Computed values

crystal & symmetry & functional & remark & formation energy per atom [eV atom⁻¹] \\
\hline
AuCa$_{2}$Sb & No. 225 & DFT (LDA) & - & -0.96 \\
InNi$_{2}$Au & No. 119 & LAK & doubtful: it includes the strain energy of another functional's geometry & 0.07 \\
IrCu3 & I4/mmm & DFT-HSE06 & doubtful: it includes the strain energy of another functional's geometry & 0.18 \\
MoNb$_{2}$O$_{8}$ & No. 8 & mBEEF & - & -2.65 \\
HgCuAgSiSe$_{4}$ & No. 82 & DFT-PBEsol & - & -0.25 \\
BAl3P2As2 & Pmm2 & DFT-PBEsol & - & -0.26 \\
GaGeSb & No. 166 & DFT-HSE06 & - & -0.07 \\
MoMgSe$_{4}$ & No. 15 & SCAN+rVV10 & - & -0.51 \\
Cd2Al2S2Se3 & P-3m1 & PET-MAD-S 1.6+D3(BJ) (machine-learned potential) & - & -0.95 \\
Al$_{2}$AuNb & No. 123 & DFT-HSE06 & - & -0.35 \\
ordered Ge$_{0.1}$Si$_{0.9}$ & No. 44 & DFT (LDA) & - & 0.00 \\
Hf$_{2}$Lu$_{2}$O$_{7}$ & No. 12 & DFT-HSE06 & - & -3.58 \\